| compound | space group | system | functional | result | experiment |
|---|---|---|---|---|---|
| NaNbSe2 | P63/mmc | - | phonons at Γ and the response to a field (r2SCAN+rVV10) | static relative permittivity supplied to AMSET 13.1; effective energy of the polar optical phonons 29 meV | - |
| cubic InSc3 | - | - | DFT (r2SCAN) | compression modulus 66 GPa | - |
| CrB-type CoY | - | (010) face | DFT (r2SCAN) | γ_surf 0.79 J/m2 | - |
| Ca2CoSi2O7 | P-421m | - | PBEsol+DMFT at 600 K with no U on the anions, paramagnetic, at long wavelengths | long-wavelength refractive index from DMFT 1.767 | refractive index 1.6764 (at 589 nm, greatest principal value) |
| AlHf4P | I422, no. 97 | (312) face | DFT (r2SCAN) | γ_surf 2.17 J/m2 | - |
| Ba2GaTe5Y | Cmc2_1, no. 36 | - | DD-RSH-CAM with spin-orbit coupling | calculated difference between the lowest direct and fundamental band gaps (E_dir − Eg) in DD-RSH-CAM 0.00 eV | - |
| MgCrVO4 | Imma | - | hybrid DFT (HSE06) | calculated VBM–CBM gap 2.66 eV | - |
| CaGeTe2 | Pm | - | hybrid DFT (HSE06) | calculated VBM–CBM gap 1.32 eV | - |
| tetrafluoroethylene (C2F4) | P2_1/c, no. 14 | - | BSE on r2SCAN | C K-edge linear dichroism 14.60 Mb; E_CBM − E_peak for the first C K-edge XANES peak (BSE) 7.0 eV | - |
| ordered Cs0.5K0.5ClO4 | P2_1/m, no. 11 | - | r2SCANh | net magnetic moment μ 0.00 μ_B/atom | - |
| ordered Mg0.25Cd0.5Zn0.25Te | I-4, no. 82 | - | DFT (r2SCAN) | calculated density 5.16 g/cm^3; decomposition energy ΔEd (compound minus competing phases) 7 meV/atom; cohesive energy of the solid 2.48 eV/atom | - |
| Ca2O8W3 | Cm, no. 8 | (110) face | r2SCAN+U | γ_surf 1.20 J/m2 | - |
| ordered MgGeAs1.5P0.5 | C2, no. 5 | temperature: 600, bands: hse06, doping: 19 | r2SCAN's bands fitted to HSE06's (with spin-orbit coupling) | HSE06+SOC band gap of the bands used (negative for band overlap) 1.77 eV | - |
| CaF6Zn2 | P-31m, no. 162 | (2-1-12) face | DFT (r2SCAN) | γ_surf 0.60 J/m2 | - |
| NTi2Zn MAX phase | - | - | DFT (PBEsol) | calculated density 5.70 g/cm^3; decomposition energy ΔEd (compound minus competing phases) 42 meV/atom; DOS(EF) 0.52 per eV per atom | - |
| Ge6NiY2 | Cmce, no. 64 | wavelength: 633, thickness: 10 | DFT (r2SCAN) | ⟨σ_abs⟩/V over the 400–700 nm band for a small sphere in H₂O 10.5 μm² per μm³; ⟨σ_abs⟩/V over the 700–1350 nm band for a small sphere in H₂O 3.23 μm² per μm³; average interband ε2 from 800 to 2500 nm 27.8 | - |
| zinc-blende GaBi | F-43m | gap: HSE06, wavelength: 322, period: 100, width: 30, height: 150 | r2SCAN+rVV10, with independent particles | refractive index n of the film at 322 nm 2.75; thin-film extinction coefficient (k) at λ = 322 nm 3.70 | - |
| Sr2La2O5 | Cmce | gap: HSE06, wavelength: 2000, pitch: 900, height: 1000 | r2SCAN+rVV10 with the gap of HSE06, with independent particles | refractive index n of the film at 2000 nm 2.01; thin-film extinction coefficient (k) at λ = 2000 nm 0.00 | - |
| AlGe3Hf2 | Amm2, no. 38 | (115) face | DFT (r2SCAN) | γ_surf 1.57 J/m2 | - |
| barium yttrium tantalate (Ba2YTaO6) | Fm-3m, no. 225 | - | DFT (r2SCAN) | atomic volume 15.1 A^3/atom | - |
| CuV5O12 | C2/m | - | r2SCAN+U | enthalpy of formation -2.19 eV/atom | - |
| MgMn3NiO8 | Pmn2_1, no. 31 | - | r2SCAN+U | net magnetic moment μ 0.00 μ_B/atom | - |
| V3Zn | Pm-3n | (100) surface | DFT (PBEsol) | vacuum work function 4.22 eV | - |
| ilmenite-type lithium metaarsenate | - | - | hybrid DFT (HSE06) | net magnetic moment μ 0.00 μ_B/atom | - |